Computed values

Task: estimate the HSE result for a substitutional antimony impurity at the zinc site (SbZn) in ZnInGaO4 in R3m (ordered model, charge +1) (remark: its small supercell probably lowers the symmetry).
Answer: on-site force constant of Sb (softest direction) 15.4 eV/Å², on-site force constant of Sb (intermediate direction) 16.7 eV/Å² and on-site force constant of Sb (stiffest direction) 17.2 eV/Å²

Task: estimate the GGA-PBEsol result for a substitutional antimony impurity at the carbon site (SbC) in 4H-SiC in P63mc (4H polytype, hexagonal (h) C site, charge +1) (remark: from a small supercell, whose images affect the defect strongly).
Answer: on-site force constant of Sb (softest direction) 26.1 eV/Å², on-site force constant of Sb (intermediate direction) 26.6 eV/Å² and on-site force constant of Sb (stiffest direction) 26.6 eV/Å²